With MACE-MPA-0 (machine-learned potential), we obtain for hafnium(IV) sulfide (P63/mmc) (remark: doubtful: it includes the strain energy of another functional's geometry) an enthalpy of formation of -1.37 eV/atom.